Calculations on tetragonal BaCuNiAs2 (barium copper nickel arsenide) in I-4m2, #119 with SevenNet-l3i5 (machine-learned potential) yield a lowest optical phonon at the zone centre (negative if imaginary) of -39.60 cm⁻¹.
With optB88-vdW, we obtain for an Y atom occupying a Lu lattice site (YLu) in trigonal LuF3 (lutetium fluoride) in P-3m1, #164 (1 in every 9 substituted) a theoretical widest gap near the Fermi level of 6.883 eV and a theoretical gap between filled and empty levels of 6.883 eV.
With GGA-PBEsol, we obtain for a nanosheet of rhombohedral NbSTe in R3m, #160 (N = 2 layers) (remark: doubtful) a work function of 4.9 eV.
With PBE+D3, we obtain for the (001) facet of rock-salt KCl (18.7 Å thick film) an ionization energy of 6.3 eV. In experiments on KCl (Fm-3m), the ionisation energy is 8.72 eV (photoelectric threshold).
Calculations on the (110) surface of diamond-cubic Ge in Fd-3m (18.3 Å film, hydrogen-capped) with GGA-PBE yield a theoretical smallest direct gap of 0.366 eV.
Calculations on trigonal NbSi2C3 in P3m1, #156 with GGA-PBEsol yield a lattice constant a of 3.152 Å and a lattice constant c of 8.057 Å.
With PET-OMat-S (machine-learned potential), we obtain for a Br atom occupying a Te lattice site (BrTe) (3-fold site) in rhombohedral Al2Bi2Te3 (aluminum bismuth telluride) in R-3m, #166 (1 in every 12 substituted) a substitution energy of -0.6 eV.
With LDA, we obtain for the (100) facet of orthorhombic La4N2S3 in Pnnm, #58 (6.8 Å thick film) (remark: doubtful: the cells may differ in a second way, such as a distortion that only some of them made, so their differences needn't come from the stated change) an ionization energy of 4.9 eV.
Calculations on the (110) surface of TiCo2Mn in Fm-3m (6.0 Å film) with revPBE (remark: doubtful: it includes the strain energy of another functional's geometry) yield a surface energy of 2.3 J/m2.
Calculations on Ni substituting for Co in CoAl3 in Pm-3m (25% Ni) with GGA-PBE yield a density of states within about 0.4 eV of the Fermi level of 0.419 states/eV per atom.
Calculations on a nanosheet of trigonal Ga2SeS in P-3m1, #164 (N = 3 layers) with PBE+D3(BJ) yield a cleavage energy of 0.3 J/m2.
Calculations on tetragonal NaTaO3 in P4/mbm with GGA-PBE yield an elastic constant C44 of 85.03 GPa.
Calculations on the (010) facet of orthorhombic FeNiB2 (iron nickel boride) in Pmn21, #31 (5.1 Å thick film) with LDA (remark: doubtful: it includes the strain energy of another functional's geometry) yield a surface energy of 3.0 J/m2.
Calculations on a sheet of 2H-SnS2 in P-3m1 (2 layers) with PBE+D3(BJ) yield a cleavage energy of 0.3 J/m2.
With GGA-PBE, we obtain for the (100) facet of orthorhombic intermetallic TiMoCu2 in Pmn21, #31 (8.8 Å thick film) a theoretical band gap of 0.0 eV.
Calculations on the (001) facet of orthorhombic FeB (iron boride) in Pnma, #62 (4.0 Å thick film) with GGA-PBEsol yield a mean distance to the nearest neighbour of 1.862 Å, a distance between the film's outermost nuclei of 2.857 Å and a shortest distance between two atoms of 1.678 Å.
Calculations on tetragonal In5GaP6 (indium gallium phosphide) in P-4m2, #115 with GGA-PBEsol yield a lattice constant a of 4.102 Å and a lattice constant c of 17.44 Å.
Calculations on the (001) facet of rock-salt ZrN (11.4 Å thick film) with rev-vdW-DF2 yield a density of states within about 0.2 eV of the Fermi level of 0.352 states/eV per atom.
With GGA-PBE, we obtain for the (11-20) surface of Sc3AlN4 in R-3m (6.3 Å film) an ionization energy of 3.7 eV.
With GGA-PBE, we obtain for rhombohedral NaLiNb2O6 (sodium lithium niobium oxide) in R3, #146 a formation energy of -2.5 eV/atom.
Calculations on TaNbO5 in Pmc21 with GGA-PBEsol yield a density of 4.848 g/cm³, a mean distance to the nearest neighbour of 1.855 Å, a lattice constant a of 3.559 Å, a lattice constant b of 5.681 Å, a lattice constant c of 11.99 Å and a mean distance from Ta to its 5 nearest neighbours of 1.926 Å.
With GGA-PBE, we obtain for rhombohedral InAlO3 (indium aluminum oxide) in R32, #155 a bulk modulus of 186 GPa.
Calculations on body-centered cubic Mo with r²SCAN yield a density of states within about 0.2 eV of the Fermi level of 0.566 states/eV per atom and a mean Fermi velocity of 8.292 10⁵ m/s.
Calculations on the (110) facet of cubic Cs2MoTlF6 (cesium molybdenum thallium fluoride) in Fm-3m, #225 (6.8 Å thick film) with GGA-PBE yield a surface energy of 0.2 J/m2.